- ScGa₂AlN₄ [Pm, monoclinic], Hf-on-Sc substitution, 1 out of 4: PET-OMat-S+D3(BJ) (machine-learned potential) substitutional energy 0.3 eV
- cinnabar-type HgSe, Cl-on-Se substitution, 1 out of 12: vdW-DF (remark: doubtful: it includes the strain energy of another functional's geometry) substitutional energy -0.4 eV
- Mn₂FeCo [Pmm2, orthorhombic], Cu-on-Mn substitution (next to 2 Co, 4 Fe and 6 Mn), 1 out of 16: SevenNet-0 (machine-learned potential) substitutional energy 1.1 eV
- CaNi₄O₈ [R-3m, rhombohedral], S-on-O substitution (site 1 of 2), 1 out of 16: r²SCAN+rVV10 (remark: doubtful: it includes the strain energy of another functional's geometry) substitutional energy 1.1 eV
- Co₂NiB [C2, monoclinic], Fe-on-Ni substitution, 1 out of 8: r2SCAN (remark: doubtful) substitutional energy -0.1 eV
- MgZn₅S₃Te₃ [P3m1, trigonal], Sb-on-S substitution (site 1 of 3), 1 out of 9: PBEsol substitutional energy 2.2 eV
- AsP₃, Pb-on-As substitution in a sheet, 1 out of 12: r2SCAN (remark: doubtful) substitutional energy 1.1 eV
- Ca₂SCl₂ [R-3m, rhombohedral], Se-on-S substitution, 1 out of 7: rev-vdW-DF2 substitutional energy 0.5 eV
- HfW2TiSi4 [Pm], Sb substituting for Si (site 1 of 4), 1 in 16: HSE06 substitutional energy 2.4 eV
- Ba₃Pb₅ [Cmcm, orthorhombic], As-on-Pb substitution (11-fold site), 1 out of 20: PBEsol substitutional energy -0.3 eV
- Tl₂MoO₄ [C2, monoclinic], W-on-Mo substitution, 1 out of 4: HSE06 substitutional energy -0.6 eV
- zinc-blende InAs [F-43m, cubic], Au-on-In substitution, 1 out of 16: r2SCAN (remark: doubtful) substitutional energy 1.8 eV
- La₂Fe₃ [P-3m1, trigonal], Ru-on-Fe substitution (6-fold site), 1 out of 18: PET-OMat-S (machine-learned potential) substitutional energy 0.0 eV
- La3CrAlS7 [P63], Cl substituting for S (site 1 of 3), 1 in 14: r2SCAN substitutional energy 0.5 eV
- Ti4CuAl3 [P4/mmm], Ge substituting for Al (site 2 of 2), 1 in 12: PBEsol substitutional energy -0.4 eV
- KNa2Cu3P2 [R-3m], Zn substituting for Cu, 1 in 12: MACE-MPA-0 (machine-learned potential) substitutional energy 0.2 eV